Simulation summary

Q: What does HSE06 on r2SCAN geometries give for a Zn atom (bonded to 4 O; 1.94 Å from the defect) at an O vacancy (charge +2; the missing O was bonded to 2 Ga and 1 Zn; nearest metals Ga at 1.6 Å, Zn at 1.9 Å, Zn at 2.5 Å, Ga at 2.8 Å and Zn at 3.1 Å) in amorphous InGaZnO₄ (remark: such values missed their lab check; a learned potential made the glass; includes a lasting rearrangement of the glass)?
A: The ⁶⁷Zn quadrupolar coupling constant C_Q is -20.8 MHz.